Simulation summary

r²SCAN gives an O atom (bonded to 1 Ga and 3 Zn; 3.96 Å from the defect) at an O vacancy holding one H (charge -1; as H on metal; the missing O was bonded to 1 Ga and 3 Zn; nearest metals Zn at 1.6 Å, Zn at 1.8 Å, Ga at 1.9 Å, Zn at 2.0 Å and In at 3.4 Å) in InGaZnO₄ in the amorphous phase (remark: such values missed their lab check; a learned potential made the glass; metals trap two of the electrons, and in HSE06 such forms are almost never as stable as charge +1) a quadrupole coupling C_Q of ¹⁷O of -2.74 MHz and a field-gradient asymmetry η of 0.68.
LAK on r2SCAN geometries gives an O atom (bonded to 3 Ga; 2.72 Å from the defect) at interstitial H (charge -1; as a hydroxyl; nearest metals Ga at 2.4 Å, Ga at 2.5 Å, Ga at 2.5 Å, Ga at 2.7 Å and Ga at 2.9 Å) in amorphous oxide of Ga and Zn in the atomic ratio 5:1 (remark: such values missed their lab check; a learned potential made the glass; metals trap two of the electrons; includes a lasting rearrangement of the glass) a quadrupole coupling C_Q of ¹⁷O of 5.24 MHz.
LAK on r2SCAN geometries gives an O atom (bonded to 1 In, 1 Ga and 1 Zn; 2.66 Å from the defect) at an O vacancy with one H 2.4 Å away (charge -1; as H on metal; the missing O was bonded to 1 In, 1 Ga and 2 Zn; the metals nearest to the vacant site are In at 1.7 Å, In at 1.9 Å, Ga at 2.5 Å, In at 2.5 Å and In at 3.4 Å) in amorphous In-Ga-Zn oxide (In:Ga:Zn = 3:2:1) (remark: such values missed their lab check; a learned potential made the glass; it may ionize in a larger cell; metals trap two of the electrons, and in HSE06 such forms are almost never as stable as charge +1) a quadrupole coupling C_Q of ¹⁷O of -4.31 MHz.
HSE06 on r2SCAN geometries predicts that an O atom (bonded to 1 In and 3 Zn; 2.77 Å from the defect) at an O vacancy with one H 2.1 Å away (charge -1; as H on metal; the missing O was bonded to 1 In and 3 Zn; the metals nearest to the vacant site are Zn at 1.6 Å, Zn at 1.9 Å, In at 2.0 Å, Zn at 2.7 Å and Zn at 3.3 Å) in amorphous In-Ga-Zn oxide (In:Ga:Zn = 3:1:1) (remark: such values missed their lab check; a learned potential made the glass; it may ionize in a larger cell; metals trap two of the electrons, and in HSE06 such forms are almost never as stable as charge +1) has a quadrupole coupling C_Q of ¹⁷O of 2.76 MHz.
r²SCAN gives an O atom (bonded to 1 In and 2 Ga; 3.24 Å from the defect) at an O vacancy holding one H (charge -1; as H on metal; the missing O was bonded to 2 In and 2 Ga; nearest metals In at 1.9 Å, Ga at 2.1 Å, In at 2.2 Å, Ga at 2.3 Å and Ga at 3.4 Å) in amorphous oxide of In and Ga in the atomic ratio 2:1 (remark: such values missed their lab check; a learned potential made the glass; it may ionize in a larger cell; metals trap two of the electrons, and in HSE06 such forms are almost never as stable as charge +1; includes a lasting rearrangement of the glass) a quadrupole coupling C_Q of ¹⁷O of 4.77 MHz and a field-gradient asymmetry η of 0.47.
HSE06 on r2SCAN geometries gives an O atom (bonded to 2 Ga and 1 Zn; 3.99 Å from the defect) at interstitial H (charge -1; as a hydroxyl; nearest metals Ga at 2.5 Å, Ga at 2.5 Å, Ga at 2.6 Å, Ga at 3.0 Å and Ga at 3.1 Å) in amorphous oxide of Ga and Zn in the atomic ratio 2:1 (remark: such values missed their lab check; a learned potential made the glass; metals trap two of the electrons; includes a lasting rearrangement of the glass) a quadrupole coupling C_Q of ¹⁷O of 4.85 MHz.
HSE06 on r2SCAN geometries gives an O atom (bonded to 4 Zn; 3.92 Å from the defect) at interstitial H (charge -1; as a hydroxyl; nearest metals Zn at 2.5 Å, Zn at 2.5 Å, Zn at 3.3 Å, Zn at 3.4 Å and Zn at 3.6 Å) in amorphous Ga-Zn oxide (Ga:Zn = 1:5) (remark: such values missed their lab check; a learned potential made the glass; it may ionize in a larger cell; metals trap two of the electrons, and in HSE06 such forms are almost never as stable as charge +1) a quadrupole coupling C_Q of ¹⁷O of 1.83 MHz.
LAK on r2SCAN geometries predicts that an O atom (bonded to 1 Ga and 3 Zn; 3.08 Å from the defect) at interstitial H (charge -1; as a hydroxyl; nearest metals Ga at 2.3 Å, Zn at 2.4 Å, Zn at 2.6 Å, Zn at 2.7 Å and Zn at 2.9 Å) in amorphous oxide of Ga and Zn in the atomic ratio 1:1 (remark: such values missed their lab check; a learned potential made the glass; metals trap two of the electrons; the sign means little, as η is near 1) has a quadrupole coupling C_Q of ¹⁷O of -1.60 MHz.
HSE06 on r2SCAN geometries predicts that an O atom (bonded to 2 In and 1 Zn; 3.74 Å from the defect) at an O vacancy with one H 2.9 Å away (charge -1; as H on metal; the missing O was bonded to 1 In and 2 Ga; the metals nearest to the vacant site are Ga at 1.4 Å, Ga at 1.6 Å, In at 2.2 Å, Ga at 2.8 Å and Ga at 3.5 Å) in In-Ga-Zn oxide (amorphous, 2:3:1 metal atomic ratio) (remark: such values missed their lab check; a learned potential made the glass; metals trap two of the electrons, and in HSE06 such forms are almost never as stable as charge +1) has a quadrupole coupling C_Q of ¹⁷O of 3.59 MHz.
LAK on r2SCAN geometries gives an O atom (bonded to 4 In; 3.27 Å from the defect) at an O vacancy (charge 0; the missing O was bonded to 4 In; nearest metals In at 2.0 Å, In at 2.0 Å, In at 2.5 Å, In at 2.6 Å and In at 3.3 Å) in amorphous In-Zn oxide (In:Zn = 2:1) (remark: such values missed their lab check; a learned potential made the glass; it may ionize in a larger cell; includes a lasting rearrangement of the glass) a quadrupole coupling C_Q of ¹⁷O of 2.09 MHz.
HSE06 on r2SCAN geometries gives an O atom (bonded to 2 In and 2 Zn; to 1 In and 3 Zn without the defect; 2.80 Å from the defect) at interstitial H (charge -1; as H on metal; nearest metals Zn at 1.7 Å, Zn at 1.7 Å, Zn at 2.6 Å, Zn at 2.7 Å and Zn at 3.0 Å) in In-Ga-Zn oxide (amorphous, 2:1:3 metal atomic ratio) (remark: such values missed their lab check; a learned potential made the glass; usually not the lowest form at this charge; includes a lasting rearrangement of the glass) a quadrupole coupling C_Q of ¹⁷O of 1.54 MHz.
LAK on r2SCAN geometries gives an O atom (bonded to 2 In and 1 Ga; to 3 In and 1 Ga without the defect; 3.00 Å from the defect) at interstitial H (charge -1; as a hydroxyl; nearest metals Ga at 2.3 Å, Ga at 2.4 Å, In at 2.8 Å, In at 3.0 Å and In at 3.1 Å) in amorphous In-Ga oxide (In:Ga = 3:1) (remark: such values missed their lab check; a learned potential made the glass; it may ionize in a larger cell; metals trap two of the electrons, and in HSE06 such forms are almost never as stable as charge +1) a quadrupole coupling C_Q of ¹⁷O of 2.93 MHz.
HSE06 on r2SCAN geometries gives an O atom (bonded to 1 In and 2 Ga; to 2 In and 2 Ga without the defect; 3.32 Å from the defect) at interstitial H (charge -1; as a hydroxyl; nearest metals In at 2.4 Å, Ga at 2.4 Å, Ga at 2.5 Å, Ga at 2.8 Å and Ga at 3.1 Å) in amorphous oxide of In and Ga in the atomic ratio 1:1 (remark: such values missed their lab check; a learned potential made the glass; it may ionize in a larger cell; metals trap two of the electrons, and in HSE06 such forms are almost never as stable as charge +1) a quadrupole coupling C_Q of ¹⁷O of 4.27 MHz.
HSE06 on r2SCAN geometries gives an O atom (bonded to 3 In and 1 Ga; 3.62 Å from the defect) at an O vacancy (charge +2; the missing O was bonded to 2 Ga; nearest metals Ga at 1.9 Å, Ga at 2.7 Å, Ga at 2.8 Å, In at 2.8 Å and Ga at 3.1 Å) in amorphous oxide of In and Ga in the atomic ratio 1:2 (remark: such values missed their lab check; a learned potential made the glass; the sign means little, as η is near 1) a quadrupole coupling C_Q of ¹⁷O of -2.29 MHz.
LAK on r2SCAN geometries gives an O atom (bonded to 1 Ga and 3 Zn; 3.35 Å from the defect) at an O vacancy holding one H (charge +1; as H on metal; the missing O was bonded to 1 Ga and 3 Zn; nearest metals Zn at 1.8 Å, Zn at 1.8 Å, Zn at 2.7 Å, Zn at 2.9 Å and Ga at 2.9 Å) in In-Ga-Zn oxide (amorphous, 1:3:6 metal atomic ratio) (remark: such values missed their lab check; a learned potential made the glass; includes a lasting rearrangement of the glass; the sign means little, as η is near 1) a quadrupole coupling C_Q of ¹⁷O of -2.29 MHz.
LAK on r2SCAN geometries gives an O atom (bonded to 1 In, 1 Ga and 2 Zn; 3.26 Å from the defect) at an O vacancy holding one H (charge +1; as H on metal; the missing O was bonded to 1 Ga and 3 Zn; nearest metals Zn at 2.0 Å, Zn at 2.2 Å, Ga at 2.3 Å, Zn at 2.7 Å and Zn at 3.3 Å) in In-Ga-Zn oxide (amorphous, 2:1:2 metal atomic ratio) (remark: such values missed their lab check; a learned potential made the glass) a quadrupole coupling C_Q of ¹⁷O of -2.63 MHz.
r²SCAN predicts that an O atom (bonded to 3 Ga at 1.85 to 1.93 Å) in In-Ga-Zn oxide (amorphous, 1:2:1 metal atomic ratio) (quenched structure 5, no defects) (remark: such values missed their lab check; a learned potential made the glass) has a quadrupole coupling C_Q of ¹⁷O of 4.48 MHz and a field-gradient asymmetry η of 0.33.
HSE06 on r2SCAN geometries gives an O atom (bonded to 2 In and 2 Zn; 3.31 Å from the defect) at an O vacancy holding one H (charge -1; as H on metal; the missing O was bonded to 4 In; nearest metals In at 1.9 Å, In at 2.0 Å, In at 2.3 Å, In at 2.9 Å and Zn at 3.7 Å) in amorphous oxide of In and Zn in the atomic ratio 5:1 (remark: such values missed their lab check; a learned potential made the glass; it may ionize in a larger cell; metals trap two of the electrons, and in HSE06 such forms are almost never as stable as charge +1) a quadrupole coupling C_Q of ¹⁷O of -3.34 MHz.
r²SCAN predicts that an O atom (bonded to 2 In and 2 Zn at 1.92 to 2.18 Å) in amorphous oxide of In and Zn in the atomic ratio 1:2 (quenched structure 6, no defects) (remark: such values missed their lab check; a learned potential made the glass; the sign means little, as η is near 1) has a quadrupole coupling C_Q of ¹⁷O of -1.26 MHz and a field-gradient asymmetry η of 0.95.
LAK on r2SCAN geometries predicts that an O atom (bonded to 2 Ga; to 1 In and 2 Ga without the defect; 3.87 Å from the defect) at interstitial H (charge -1; as a hydroxyl; nearest metals Ga at 2.3 Å, Zn at 2.6 Å, Ga at 2.6 Å, In at 2.8 Å and Zn at 2.9 Å) in In-Ga-Zn oxide (amorphous, 1:4:1 metal atomic ratio) (remark: such values missed their lab check; a learned potential made the glass; metals trap two of the electrons, and in HSE06 such forms are almost never as stable as charge +1; includes a lasting rearrangement of the glass) has a quadrupole coupling C_Q of ¹⁷O of 5.02 MHz.
LAK on r2SCAN geometries gives an O atom (bonded to 2 In and 1 Ga; 2.83 Å from the defect) at interstitial H (charge -1; as H on metal; nearest metals Ga at 1.6 Å, Ga at 1.9 Å, Ga at 2.6 Å, Ga at 2.9 Å and Ga at 3.0 Å) in amorphous oxide of In and Ga in the atomic ratio 1:5 (remark: such values missed their lab check; a learned potential made the glass; usually not the lowest form at this charge) a quadrupole coupling C_Q of ¹⁷O of -4.57 MHz.
HSE06 on r2SCAN geometries predicts that an O atom (bonded to 2 In and 2 Ga at 1.86 to 2.38 Å) in amorphous In-Ga-Zn oxide (In:Ga:Zn = 1:3:2) (defect-free, quenched sample 8) (remark: such values missed their lab check; a learned potential made the glass) has a quadrupole coupling C_Q of ¹⁷O of 3.80 MHz.
HSE06 on r2SCAN geometries predicts that an O atom (bonded to 4 Zn at 1.88 to 2.03 Å) in amorphous oxide of In and Zn in the atomic ratio 1:5 (quenched structure 4, no defects) (remark: such values missed their lab check; a learned potential made the glass) has a quadrupole coupling C_Q of ¹⁷O of -1.58 MHz.
LAK on r2SCAN geometries gives an O atom (bonded to 4 In; 3.36 Å from the defect) at an O vacancy (charge +2; the missing O was bonded to 1 In and 3 Zn; nearest metals Zn at 2.2 Å, In at 2.3 Å, Zn at 2.3 Å, Zn at 2.9 Å and Zn at 3.7 Å) in amorphous In-Ga-Zn oxide (In:Ga:Zn = 5:1:6) (remark: such values missed their lab check; a learned potential made the glass; includes a lasting rearrangement of the glass) a quadrupole coupling C_Q of ¹⁷O of -1.57 MHz.
r²SCAN gives an O atom (bonded to 4 Zn; 3.39 Å from the defect) at an O vacancy (charge 0; the missing O was bonded to 1 Ga and 2 Zn; nearest metals Zn at 1.6 Å, Zn at 1.6 Å, Ga at 1.6 Å, Zn at 3.3 Å and Zn at 3.4 Å) in amorphous oxide of Ga and Zn in the atomic ratio 1:2 (remark: such values missed their lab check; a learned potential made the glass) a quadrupole coupling C_Q of ¹⁷O of 1.59 MHz and a field-gradient asymmetry η of 0.55.